Simulation summary

crystal; space group; case; method; typical distance from Ge to the nearest Ge [Å]; typical distance from Ge to the nearest Rh [Å]; typical distance from Rh to the nearest Rh [Å]
metallic rhodium (Rh); Fm-3m; randomly placed Ge atoms on Rh sites, c = 5.8/100 per lattice site; DFT-PBEsol; 3.48; 2.62; 2.66